First-principles data

* HfCoNiCu in Pmmm: r2SCAN mean imaginary part of the interband dielectric function from 800 to 2500 nm 27